compound; theory; remark; Allen-Feldman thermal conductivity at room temperature [W/(m K)]; thermal diffusivity κ/(ρc) at room temperature [mm²/s]
non-crystalline SiAlHfON (13.5 at.% Si, 13.2 at.% Al, 10.9 at.% Hf, 49.9 at.% O and 12.5 at.% N); r²SCAN+rVV10; "a learned potential made the glass; this method failed its lab check; its conductivities tend to be low"; 0.806; 0.364
non-crystalline Te-Sb-Se-As (25 at.% Sb, 25 at.% Se and 5 at.% As, balance Te); r²SCAN+rVV10; "a learned potential made the glass; this method failed its lab check; its conductivities tend to be low"; 0.147; 0.122
non-crystalline SiSrLaON (24.3 at.% Si, 9.9 at.% Sr, 7 at.% La, 38.9 at.% O and 20 at.% N); r²SCAN+rVV10; "a learned potential made the glass; this method failed its lab check; its conductivities tend to be low"; 0.638; 0.330
non-crystalline LaYAlON (23.9 at.% La, 10.6 at.% Y, 9.8 at.% Al, 34 at.% O and 21.7 at.% N); r²SCAN+rVV10; "a learned potential made the glass; this method failed its lab check; its conductivities tend to be low"; 0.722; 0.354
amorphous Al85Hf15 oxide; r²SCAN+rVV10; "a learned potential made the glass; this method failed its lab check; its conductivities tend to be low"; 1.26; 0.499
non-crystalline hafnium tantalum lanthanum oxide (Ta/(Hf+Ta+La) = 0.25, La/(Hf+Ta+La) = 0.21); r²SCAN+rVV10; "a learned potential made the glass; this method failed its lab check; its conductivities tend to be low"; 0.784; 0.328
non-crystalline zinc indium silicon oxide (In/(Zn+In+Si) = 0.29, Si/(Zn+In+Si) = 0.19); r²SCAN+rVV10; "a learned potential made the glass; this method failed its lab check; its conductivities tend to be low"; 0.678; 0.271
non-crystalline Te-As-Si (15 at.% As and 10 at.% Si, balance Te); r²SCAN+rVV10; "a learned potential made the glass; this method failed its lab check; its conductivities tend to be low"; 0.121; 0.107
non-crystalline tin gallium zinc oxide (Ga/(Sn+Ga+Zn) = 0.27, Zn/(Sn+Ga+Zn) = 0.1); r²SCAN+rVV10; "a learned potential made the glass; this method failed its lab check; its conductivities tend to be low"; 0.813; 0.324
non-crystalline zinc hafnium tin oxide (Hf/(Zn+Hf+Sn) = 0.15, Sn/(Zn+Hf+Sn) = 0.11); r²SCAN+rVV10; "a learned potential made the glass; this method failed its lab check; its conductivities tend to be low"; 0.806; 0.296
amorphous In15Se66S19; r²SCAN+rVV10; "a learned potential made the glass; this method failed its lab check; its conductivities tend to be low"; 0.146; 0.107
amorphous Ge44As24Se32; r²SCAN+rVV10; "a learned potential made the glass; this method failed its lab check; its conductivities tend to be low"; 0.219; 0.144
amorphous Ta60Si40 oxide; r²SCAN+rVV10; "a learned potential made the glass; this method failed its lab check; its conductivities tend to be low"; 0.628; 0.321
amorphous In72Zn17Al11 oxide; r²SCAN+rVV10; "a learned potential made the glass; this method failed its lab check; its conductivities tend to be low"; 0.777; 0.310
non-crystalline C-B-N (30 at.% B and 14 at.% N, balance C, ρ = 2.801 g/cm³); r²SCAN+rVV10; "a learned potential made the glass; this method failed its lab check; its conductivities tend to be low"; 1.99; 0.886
non-crystalline tin indium silicon hafnium oxide (In/(Sn+In+Si+Hf) = 0.31, Si/(Sn+In+Si+Hf) = 0.23, Hf/(Sn+In+Si+Hf) = 0.09); r²SCAN+rVV10; "a learned potential made the glass; this method failed its lab check; its conductivities tend to be low"; 0.687; 0.293
amorphous In15Sb5Se80; r²SCAN+rVV10; "a learned potential made the glass; this method failed its lab check; its conductivities tend to be low"; 0.154; 0.114
non-crystalline titanium niobium aluminum oxide (Nb/(Ti+Nb+Al) = 0.18, Al/(Ti+Nb+Al) = 0.14); r²SCAN+rVV10; "a learned potential made the glass; this method failed its lab check; its conductivities tend to be low"; 1.13; 0.442
non-crystalline Sb-Te-Se-In (18 at.% Te, 14 at.% Se and 11 at.% In, balance Sb); r²SCAN+rVV10; "a learned potential made the glass; this method failed its lab check; its conductivities tend to be low"; 0.185; 0.145
non-crystalline Se-Ge-Te (34 at.% Ge and 16 at.% Te, balance Se); r²SCAN+rVV10; "a learned potential made the glass; this method failed its lab check; its conductivities tend to be low"; 0.147; 0.116
non-crystalline silicon boron calcium yttrium oxide (B/(Si+B+Ca+Y) = 0.29, Ca/(Si+B+Ca+Y) = 0.16, Y/(Si+B+Ca+Y) = 0.14); r²SCAN+rVV10; "a learned potential made the glass; this method failed its lab check; its conductivities tend to be low"; 0.713; 0.366
non-crystalline ZTO (Zn:Sn = 58:42); r²SCAN+rVV10; "a learned potential made the glass; this method failed its lab check; its conductivities tend to be low"; 0.817; 0.308
non-crystalline Ge-Se-Sb (37 at.% Se and 19 at.% Sb, balance Ge); r²SCAN+rVV10; "a learned potential made the glass; this method failed its lab check; its conductivities tend to be low"; 0.195; 0.133
amorphous In78Al13Si9 oxide; r²SCAN+rVV10; "a learned potential made the glass; this method failed its lab check; its conductivities tend to be low"; 0.725; 0.301
non-crystalline Se-Te-Ge (30 at.% Te and 23 at.% Ge, balance Se); r²SCAN+rVV10; "a learned potential made the glass; this method failed its lab check; its conductivities tend to be low"; 0.127; 0.105
non-crystalline Te-Ga-As (18 at.% Ga and 6 at.% As, balance Te); r²SCAN+rVV10; "a learned potential made the glass; this method failed its lab check; its conductivities tend to be low"; 0.129; 0.110
non-crystalline Te-Se-Si (27 at.% Se and 17 at.% Si, balance Te); r²SCAN+rVV10; "a learned potential made the glass; this method failed its lab check; its conductivities tend to be low"; 0.120; 0.107
amorphous Sn62In21Ga17 oxide; r²SCAN+rVV10; "a learned potential made the glass; this method failed its lab check; its conductivities tend to be low"; 0.837; 0.334
non-crystalline Se-Ge-In (16 at.% Ge and 12 at.% In, balance Se); r²SCAN+rVV10; "a learned potential made the glass; this method failed its lab check; its conductivities tend to be low"; 0.141; 0.107
non-crystalline Te-As-Se (28 at.% As and 7 at.% Se, balance Te); r²SCAN+rVV10; "a learned potential made the glass; this method failed its lab check; its conductivities tend to be low"; 0.130; 0.109
non-crystalline silicon boron oxide (B/(Si+B) = 0.42); r²SCAN+rVV10; "a learned potential made the glass; the cells have voids; this method failed its lab check; its conductivities tend to be low"; 0.754; 0.463
amorphous Ta59Sc23Ti13La5 oxide; r²SCAN+rVV10; "a learned potential made the glass; this method failed its lab check; its conductivities tend to be low"; 0.781; 0.330